Computed values

- Mo3VS2Se6 (Pm), +2.4% biaxial strain in the (001) plane, other dimensions held: vdW-DF-C09 electronic DOS in a window of about ±0.4 eV centered on the Fermi energy 0.334 states/eV per atom